DFT results

When B3-type AlN with cation-site occupancies of 12.5% Li and 25% Hf (fully relaxed, single Al30Hf12Li6N48 SQS) is calculated with r2SCAN meta-GGA (remark: not checked against measurements), the energy relative to the wurtzite phase is 148.2 meV per formula unit. We ran r²SCAN+rVV10 on B3-type GaN with cation-site occupancies of 25% Ca and 12.5% Nb (fully relaxed, single Ga30Ca12Nb6N48 SQS) (remark: not checked against measurements) and found that its energy relative to the wurtzite phase is 36.6 meV per formula unit. When layered hexagonal (held flat) AlN with Y on 16.7% of the cation sites, with the dopants filling whole columns along c (stress-free, Al40Y8N48 cell) is calculated with HSE06 on r²SCAN+rVV10 geometries (remark: not checked against measurements), the energy relative to the wurtzite phase is 293.8 meV per formula unit. We ran HSE06 on r²SCAN+rVV10 geometries on Mg/Zr co-doped rocksalt AlN with 12.5% Mg and 12.5% Zr on the cation sites (fully relaxed, single Al36Mg6Zr6N48 SQS) (remark: the same calculation in r2SCAN+rVV10 missed its lab check) and found that its energy relative to the wurtzite phase is 230.5 meV per formula unit.